monoclinic magnesium mercury telluride (MgHgTe2) in C2/c by r2SCAN+SOC => formation energy -0.57 eV/atom